Within r²SCAN+rVV10, melt-quenched amorphous (HfO2)0.7(BaO)0.3 (remark: a learned potential made the glass) is found to have a density of 7.843 g/cm3, a modulus of elasticity of 91.2 GPa, an average cation coordination of 6.50, a mean bond length ⟨d⟩ of 2.337 Å and a formation energy relative to the pure elements of -3.62 eV/atom.
Within r²SCAN+rVV10, melt-quenched amorphous Al0.65Si0.35O1.26N0.277 (remark: a learned potential made the glass) is found to have a density of 2.981 g/cm3, a modulus of elasticity of 149 GPa, an average cation coordination of 4.36, a mean bond length ⟨d⟩ of 1.778 Å and a formation energy relative to the pure elements of -2.71 eV/atom.
melt-quenched amorphous (In2O3)0.905(MgO)0.095 was studied in r²SCAN+rVV10 (remark: a learned potential made the glass), where its density equals 6.720 g/cm3, its modulus of elasticity equals 102 GPa, its average cation coordination equals 5.55, its mean bond length ⟨d⟩ equals 2.157 Å and its formation energy relative to the pure elements equals -1.81 eV/atom.
amorphous Y92Sc8 oxynitride with 12% N was studied in r²SCAN+rVV10 (remark: a learned potential made the glass), where its density equals 4.951 g/cm3, its modulus of elasticity equals 105 GPa, its average cation coordination equals 5.76, its mean bond length ⟨d⟩ equals 2.271 Å and its formation energy relative to the pure elements equals -3.50 eV/atom.
Within r2SCAN meta-GGA, a-Co70Ti10B20 (at.%) (remark: a learned potential made the glass) is found to have a density of 7.833 g/cm3, a mean coordination number of 12.1, a mean bond length ⟨d⟩ of 2.438 Å and a formation energy relative to the pure elements of -0.0634 eV/atom.
a-Co52Fe9Si13B26 was studied in r2SCAN meta-GGA (remark: a learned potential made the glass), where its density equals 7.359 g/cm3, its mean coordination number equals 11.6, its mean bond length ⟨d⟩ equals 2.367 Å and its formation energy relative to the pure elements equals -0.0912 eV/atom.
melt-quenched amorphous Ge16As24Te60 was studied in a learned potential, where its density equals 5.243 g/cm3, its number density of atoms equals 29.74 atoms/nm³ and its mean coordination number equals 2.653.
Within r²SCAN+rVV10, melt-quenched amorphous Ag23Ge9Te68 (remark: a learned potential made the glass) is found to have a density of 6.510 g/cm3, a modulus of elasticity of 30.9 GPa, a mean coordination number of 3.74, a mean bond length ⟨d⟩ of 2.835 Å and a formation energy relative to the pure elements of 0.0433 eV/atom.
amorphous Hf78Zr22 oxide was studied in r²SCAN+rVV10 (remark: a learned potential made the glass), where its density equals 8.625 g/cm3, its modulus of elasticity equals 154 GPa, its average cation coordination equals 6.57, its mean bond length ⟨d⟩ equals 2.119 Å and its formation energy relative to the pure elements equals -3.72 eV/atom.
Within r²SCAN+rVV10, melt-quenched amorphous Ga13Ge23Sb23Se41 (remark: a learned potential made the glass) is found to have a density of 5.128 g/cm3, a modulus of elasticity of 33.2 GPa, a mean coordination number of 3.12, a mean bond length ⟨d⟩ of 2.563 Å and a formation energy relative to the pure elements of -0.189 eV/atom.
amorphous Ti84Ba16 oxide was studied in r²SCAN+rVV10 (remark: a learned potential made the glass), where its density equals 4.212 g/cm3, its modulus of elasticity equals 95.8 GPa, its average cation coordination equals 6.10, its mean bond length ⟨d⟩ equals 2.153 Å and its formation energy relative to the pure elements equals -3.34 eV/atom.
a-Fe63Co5Si5B27 was studied in r2SCAN meta-GGA (remark: a learned potential made the glass), where its density equals 7.082 g/cm3, its mean coordination number equals 12.0, its mean bond length ⟨d⟩ equals 2.419 Å and its formation energy relative to the pure elements equals -0.0463 eV/atom.
melt-quenched amorphous W74Al5N21 was studied in r2SCAN meta-GGA (remark: a learned potential made the glass), where its density equals 16.19 g/cm3 and its formation energy relative to the pure elements equals 0.170 eV/atom.
Within r²SCAN+rVV10, melt-quenched amorphous (SiO2)0.647(P2O5)0.176(TiO2)0.176 (remark: a learned potential made the glass) is found to have a density of 2.468 g/cm3, a modulus of elasticity of 60.6 GPa, an average cation coordination of 4.16, a mean bond length ⟨d⟩ of 1.642 Å and a formation energy relative to the pure elements of -2.78 eV/atom.
Within r²SCAN+rVV10, melt-quenched amorphous (HfO2)0.718(Ta2O5)0.231(Sc2O3)0.051 (remark: a learned potential made the glass) is found to have a density of 8.528 g/cm3, a modulus of elasticity of 129 GPa, an average cation coordination of 6.15, a mean bond length ⟨d⟩ of 2.066 Å and a formation energy relative to the pure elements of -3.45 eV/atom.
Within r²SCAN+rVV10, melt-quenched amorphous Ge13Te60S27 (remark: a learned potential made the glass) is found to have a density of 4.736 g/cm3, a modulus of elasticity of 17.5 GPa, a mean coordination number of 2.40, a mean bond length ⟨d⟩ of 2.569 Å and a formation energy relative to the pure elements of -0.0233 eV/atom.